DFT results

Calculations on a manganese interstitial defect (Mnᵢ) in GaP with DFT (r2SCAN) yield a dNN(Mn–P) at q = +2 of 2.39 angstrom, a dNN(Mn–P) at q = +1 of 2.33 angstrom and a dNN(Mn–P) at q = 0 of 2.30 angstrom.

Calculations on a manganese interstitial defect (Mnᵢ) in InAl₃P₄ (space group P4̄3m) (ordered phase of the alloy) with DFT (r2SCAN) yield a dNN(Mn–P) at q = +2 of 2.37 angstrom, a dNN(Mn–P) at q = +1 of 2.43 angstrom and a dNN(Mn–P) at q = 0 of 2.36 angstrom.

With hybrid DFT (HSE06), we obtain for interstitial Mn in InAlP2 (space group P-4m2) a dNN(Mn–P) at q = +2 of 2.42 angstrom, a dNN(Mn–P) at q = +1 of 2.42 angstrom and a dNN(Mn–P) at q = 0 of 2.31 angstrom.